We ran one-shot HSE06 on r²SCAN+rVV10 orbitals and geometries on a free-standing (-101) film of 8 cation layers cut from monoclinic (P21/c) ZrO2 (2×1 cell, bare) (remark: this method missed its lab check; the k-mesh can miss a band edge) and found that its IE from the bulk valence band edge (two-face mean) is 7.41 eV.